GGA-PBEsol run on ReSeTe, sheet (remark: doubtful: the cell's symmetry or starting geometry may have kept it from a lower structure) finished: work function Φ = 3.48 eV
DFT-LDA run on Sr2Br3I (P-6m2, no. 187) finished: mean atomic volume = 45.4 Å^3/atom
MACE-MPA-0 (machine-learned potential) run on Bi3Te2S (P-3m1) (remark: doubtful: it includes the strain energy of another functional's geometry) finished: enthalpy of formation = -0.20 eV per atom
r²SCAN run on Pb2HfTiO6 (P4mm) finished: calculated smallest valence-to-conduction band gap at the same k-point = 3.291 eV